Task: estimate the r²SCAN+rVV10 result for a single Ir adatom on Ir(111) with a 3:1 Ir:Au mixed surface layer (remark: the added element's arrangement is assumed).
Answer: shortest interatomic distance to Ir at the top of the lowest hopping barrier 2.33 Å, hTS of the easiest hop (zero at the clean surface's outermost atom) 1.71 Å, Bader charge in the transition state (TS) of the easiest hop -0.01 e and Hirshfeld spin moment (absolute value) of the diffusing adatom at the top of the lowest hopping barrier 1.43 Bohr magnetons